gaseous Sn(NEtMe), name: (ethylmethylamido)tin
functional: binary-encounter-Bethe (BEB) theory on G0W0 levels//ωB97X-D3(BJ)
remark: not checked against measurements
electron-impact ionization rate coefficient (Maxwellian electrons, kT = 2 eV): 1.7e-15 m³/s
electron-impact ionization rate coefficient (Maxwellian electrons, kT = 3 eV): 8.2e-15 m³/s
electron-impact ionization rate coefficient (Maxwellian electrons, kT = 5 eV): 3.6e-14 m³/s
electron-impact ionization rate coefficient (Maxwellian electrons, kT = 10 eV): 1.4e-13 m³/s

cubic Y2O3, vanadium substitutional on Y, on the Y site with 6 O neighbours at a mean 2.28 Å, net spin 1 μB at charge +1 and 2 μB at charge 0
functional: r2SCAN
remark: a real capture probably passes through an excited state; from an extrapolated curve; such barriers missed their lab check, and real ones can be far lower
classical capture barrier from the configuration-coordinate curves (electron capture at charge +1): 0.47 eV